Simulation summary

LiS3SrY (#12) by r²SCAN -> closest Li–S contact distance 2.49 angstrom, closest Y–S contact distance 2.71 angstrom, closest Sr–S contact distance 2.96 angstrom
AlAs3Sr3 (#62) by r2SCAN+rVV10 shifted to the HSE06 gap -> theoretical blueshift of the absorption onset from the bandgap 0.29 eV, optical absorption edge at 10 μm⁻¹ (direct transitions only) 2.61 eV, α_dir(589 nm) 5.2 per μm, ideal PCE at 0.5 μm absorber thickness (direct transitions only) 23.2 %
AlMgPt (#189) by r²SCAN -> (ρλ)_max (worst transport axis) 13.3 ×10⁻¹⁶ Ω m²
Sc10Ge3Sb3 (P-62m) by r²SCAN -> bulk elastic modulus 85 GPa
Cs2PbFeCl6 (Immm) by HSE06 -> theoretical Eg 3.57 eV
AgSbSe4Tl2 (#5) by r2SCAN+rVV10 -> closest Sb–Se contact distance 2.50 angstrom, closest Ag–Se contact distance 2.56 angstrom, closest Tl–Se contact distance 3.17 angstrom
DyK2S4Tm (#10) by r2SCAN+rVV10 shifted to the HSE06 gap -> n∞ 2.16, electronic part of the relative permittivity (εel) 4.66, real part of the complex refractive index at 589 nm 2.25, Δn (long-wavelength limit) 0.100, birefringence at 589 nm 0.126, Abbe number 16
AuBaBiSr (#216) by HSE06 -> theoretical Eg 0.70 eV
Br4Cs6O (#167) by r2SCAN+rVV10 -> average volume per atom 41.5 Å^3/atom
Cu6La2P5 (#139) by r²SCAN -> density of states at the Fermi level 0.36 per eV per atom
HfO6Sr2Y (#14) by r²SCAN (remark: metallic, and in good metals electrons carry most of the heat) -> B/G 2.16, longitudinal wave velocity 5.85 km s⁻¹, shear wave velocity 3.13 km s⁻¹, average speed of sound 3.49 km s⁻¹, ΘD 425 K, amorphous limit of the lattice thermal conductivity 1.1 W m⁻¹ K⁻¹
B2Ni2Ta (#139) by r²SCAN -> E_form -0.55 eV/atom
K2MgNp2S6 (#12) by r2SCAN+rVV10 -> VB1–VB2 splitting in the spin channel of the VBM 0.00 eV
B2CaO6Sc (#148) by r²SCAN (remark: metallic, and in good metals electrons carry most of the heat) -> B/G 2.32, longitudinal wave velocity 7.65 km s⁻¹, shear wave velocity 4.01 km s⁻¹, average speed of sound 4.48 km s⁻¹, ΘD 594 K, amorphous limit of the lattice thermal conductivity 1.7 W m⁻¹ K⁻¹
Ba4Sr3 (#191) by r²SCAN -> local magnetic moment on Sr -0.04 μ_B
Al6Pd2Zn (#12) by r²SCAN -> (ρλ)_max (worst transport axis) 18.0 ×10⁻¹⁶ Ω m²